Task: estimate the ωB97M-V//ωB97X-D3(BJ) result for the dissociative (e,2e) ionization of gas-phase CuCl(C2H4) to C2H4⁺ and neutral CuCl (remark: not checked against measurements; unsure, as CCSD(T) disagrees).
Answer: thermochemical threshold at 0 K 11.80 eV

Task: estimate the B2GP-PLYP-D3(BJ)//ωB97X-D3(BJ) result for the gas-phase dissociative ionization e⁻ + InMe3(NMe3) → InMe2(NMe3)⁺ + CH3 + 2 e⁻ (remark: not checked against measurements).
Answer: thermochemical threshold at 0 K 7.65 eV